Simulation summary

Within drift-diffusion with capture rates from HSE06-corrected PBE levels and PBE couplings, the Te defect in 5e14 cm⁻³ doped Si of thickness 3 µm is found to have a log10 of the dark current per unit area of -18.6 A/cm².